## Cd5Te4S (P3m1)
HSE results
remark: or more
largest principal hole effective mass (HSE06): 50 m0

## orthorhombic rubidium metatitanate (Cmce)
HSE results
remark: or more
largest principal hole effective mass (HSE06): 50 m0

## hexagonal Ga4TeSe3 (P63mc)
HSE results
remark: or more
largest principal hole effective mass (HSE06): 50 m0

## monoclinic YAl3N4 (Cm)
HSE results
remark: or more
largest principal hole effective mass (HSE06): 50 m0